With r²SCAN+rVV10, we obtain for Sn-alloyed polar Pca2₁ HfO$_2$ with Sn on 3.12% of cation sites (σ = 0, single SQS configuration, Hf$_{31}$SnO$_{64}$) a Bader charge of Sn (average) of 2.60 e, a Bader charge of Hf (average) of 2.73 e and a Bader charge of O (average) of -1.36 e.